alpha-PtO2 (P-3m1), sheet, 2 layers
functional: HSE06@PBE
electron affinity: 5.1 eV

iron (Fe) (Fm3̄m), (001) slab, 8.5 Å thick
functional: r²SCAN
remark: doubtful
work function Φ: 5.0 eV
observed: Fe (Im-3m): work function = 4.4 eV ((001) face, approximate value)